DFT results

With LDA, we obtain for SnPt3S4Se2Te2 (Cm) a mean density of states in a window of roughly ±0.4 eV centred on EF of 0.174 states/eV per atom.
Calculations on HfTi5Mo2Ga4 (C2/m) with HSE yield a mean density of states in a window of roughly ±0.4 eV centred on EF of 0.343 states/eV per atom.
Calculations on V4FeCo5Al2 (I4/mmm) with GGA-PBEsol yield a mean density of states in a window of roughly ±0.4 eV centred on EF of 1.020 states/eV per atom, a degree of spin polarisation around EF of 33.04 %, a Voigt–Reuss–Hill shear modulus of 85.89 GPa, a modulus of elasticity (Hill average) of 226.9 GPa, a highest phonon frequency at q = 0 for the cell used in the calculation of 360.7 cm-1 and a largest on-site spin moment of 1.239 μB.
Calculations on MgAgAl (Imma) with HISS yield a mean density of states in a window of roughly ±0.4 eV centred on EF of 0.213 states/eV per atom and a highest phonon frequency at q = 0 for the cell used in the calculation of 402.9 cm-1.
With HSE, we obtain for Ta2NbV3Mn6 (Cmmm) (+3% biaxial strain parallel to (010), zero out-of-plane strain) a mean density of states in a window of roughly ±0.4 eV centred on EF of 0.207 states/eV per atom, a strain energy of 39.65 meV atom⁻¹ and a mean in-plane stress σ∥ (positive = tensile) of 15.50 GPa.
Calculations on HfZrCr2Mo2 (Imm2) with HSE yield a mean density of states in a window of roughly ±0.4 eV centred on EF of 0.483 states/eV per atom, a Voigt–Reuss–Hill shear modulus of 64.90 GPa, a modulus of elasticity (Hill average) of 176.1 GPa, a highest phonon frequency at q = 0 for the cell used in the calculation of 333.8 cm-1, a mixing enthalpy with respect to F-43m HfZrCr4 and F-43m HfZrMo4 of 21.41 meV atom⁻¹ and a Poisson's ratio νH in the Hill approximation of 0.357.
Calculations on La4SnS3 (I4/mmm) with OFR2 (remark: doubtful: the cell isn't fully relaxed) yield a mean density of states in a window of roughly ±0.4 eV centred on EF of 0.450 states/eV per atom.
With SG4, we obtain for Al2Ga2N2PAs (Fmm2) a mean density of states in a window of roughly ±0.4 eV centred on EF of 0.157 states/eV per atom and a mixing enthalpy with respect to I-42m Ga4N2PAs and I-42m Al4N2PAs of -2.932 meV atom⁻¹.